With r²SCAN+rVV10, we obtain for a Zr atom (bonded to 4 N, and to N of the surface) of intact adsorbed Zr(NMe2)4 on Si(100)-(2×1):H,NH2 with one of each on every dimer and all NH2 along the same edge of the row (at a coverage of 0.85/nm²) a smallest bond length d(Zr–N) of 2.05 Å, a Zr-N bond length (max) of 2.13 Å, a Zr–N bond length to the surface of 2.59 Å and a height z (z = 0 at the top heavy atom of the adsorbate-free surface) of 2.5 Å.

Calculations on a Zr atom (in C11H24N3Zr; bonded to 3 N and 5 C, and to O of the surface) of reacted ZrCp(NMe2)3 (turned into C11H24N3Zr (with H from the slab, on O)) on amorphous Al2O3 with 7.2 OH per nm² (coverage 0.45 per nm²) with r²SCAN+rVV10 (remark: one small patch, and a learned potential made the glass; the surface is metastable, as it has a lower form; other products may be lower) yield a smallest bond length d(Zr–N) of 2.05 Å, a Zr-N bond length (max) of 2.46 Å, a smallest bond length d(Zr–C) of 2.53 Å, a Zr-C bond length (max) of 2.55 Å, a Zr–O bond length to the surface of 2.19 Å and a height z (z = 0 at the top heavy atom of the adsorbate-free surface) of 1.4 Å.